Simulation summary

wurtzite AlN in P63mc, Sr on Al's site, charge 0, spin 1/2, about Cs symmetry, nucleus: N with 4 Al at 1.85 to 1.90 Å, 2.73 Å from the atom with the most spin, mean of 2 alike by r2SCAN on HSE06 geometries (remark: in a test radical the isotropic part was over 25% off the all-electron value) -> a_iso(¹⁴N) 4.89 MHz, dipolar hyperfine coupling T of ¹⁴N (A∥ = A_iso + 2T) 3.30 MHz